Computed values

K1 S2 Yb1 (space group No. 194); PBEsol (remark: 4f levels left out); modulus of rigidity (Hill average) 31.33 GPa; Hill-averaged Young's modulus 77.59 GPa; elastic stiffness c11 98.24 GPa; elastic stiffness c12 30.47 GPa; elastic stiffness c13 25.54 GPa
Cd3 F2 Sn1 (space group No. 63), P = 1 GPa; r2SCAN; a 7.730 Å; unit-cell parameter b 11.61 Å; lattice constant c 5.215 Å; density 7.011 g/cm3; ⟨d<sub>NN</sub>⟩ 2.436 Å; first-shell ⟨d⟩ at the Cd site 2.342 Å
C<sub>31</sub>H<sub>19</sub>N<sub>3</sub> (space group No. 9), biaxial ε<sub>∥</sub> = -1%, (001) plane; r2SCAN+D3(BJ) (remark: doubtful); harmonic mean of the directional hole effective masses 4.241 m_0
ordered Rb<sub>2</sub>Zr<sub>0.5</sub>Ti<sub>0.5</sub>As<sub>2</sub> (space group No. 23); r2SCAN+SOC; calculated direct band gap 0.723 eV
CeAu2Ga2 (space group I4/mmm), on the lattice of CeAu2Si2; OFR2 (remark: doubtful); net spin moment 0.17 μB/atom
Co6 Hf2 Sc3 Ta1 (space group No. 65), at the lattice parameters of Sc<sub>3</sub>Hf<sub>2</sub>TaIr<sub>6</sub>; HSE06; DOS near E<sub>F</sub> (about ±0.4 eV) 0.366 states/eV per atom; near-E<sub>F</sub> spin polarization 31.26 %; maximum site-projected spin moment 1.679 μ_B
Gd1 O12 Ti4 Y3 (space group No. 6); PBEsol (remark: not the ground state); mean atomic volume 11.3 Å³/atom
As1 I4 O12 Rb1 (space group No. 5); LDA; calculated direct band gap 2.933 eV
zinc-blende gallium nitride, -0.8% strain applied along the [110] axis; GW (G₀W₀@PBEsol); calculated E<sub>gap</sub> 2.90 eV; vs experiment: unstrained GaN (zincblende, F-43m): band gap = 3.3 eV (0 K, direct)
Cs2 Hf1 Na2 Te4 (space group No. 21); r2SCAN; harmonic mean of the directional hole effective masses 0.979 m_0
Ni1 O4 V1 (space group No. 13), P = 6 GPa; r2SCAN; a 4.263 Å; unit-cell parameter b 5.326 Å; lattice constant c 4.761 Å; density 5.336 g/cm3; ⟨d<sub>NN</sub>⟩ 1.817 Å; shortest center-to-vertex distance in the O coordination polyhedron 1.774 Å
ordered GeS<sub>0.5</sub>Se<sub>0.5</sub> (space group No. 31), +1.6% biaxial (010) strain at constant perpendicular cell length; LDA (remark: doubtful: it relaxed to a cell whose proportions differ from the given one's by over 8%); harmonic mean of the directional hole effective masses 0.294 m_0; E<sub>strained</sub> − E<sub>unstrained</sub> 3.339 meV atom⁻¹; average in-plane stress (σ<sub>xx</sub> + σ<sub>yy</sub>)/2 (tensile > 0) 1.885 GPa
Al1 B1 Ga4 N6 (space group No. 146); r2SCAN; harmonic mean of the directional hole effective masses 0.697 m_0; modulus of rigidity (Hill average) 131.7 GPa; Hill-averaged Young's modulus 328.3 GPa; elastic stiffness c11 406.9 GPa; elastic stiffness c12 141.3 GPa
3C-silicon carbide, +2% biaxial (111) strain at constant perpendicular cell length; AM05; harmonic mean of the directional hole effective masses 0.507 m_0; E<sub>strained</sub> − E<sub>unstrained</sub> 14.52 meV atom⁻¹; average in-plane stress (σ<sub>xx</sub> + σ<sub>yy</sub>)/2 (tensile > 0) 11.07 GPa; vs experiment: unstrained SiC (3C, F-43m): hole mass = 0.45 m_e
I2 Sr2 Te1 (space group No. 166); HSE06+D3; mean atomic volume 42.9 Å³/atom
Mg2HfGeO6 (space group R3), +3.6% uniaxial strain along [0001]; r2SCAN; mean atomic volume 10.7 Å³/atom